First-principles data

C on Se's site beside a vacancy of Se in the same plane in free-standing monolayer 2H-WSe2 by HSE06 (remark: not checked against measurements) → formation energy when neutral (from graphite and solid Se) 6.26 eV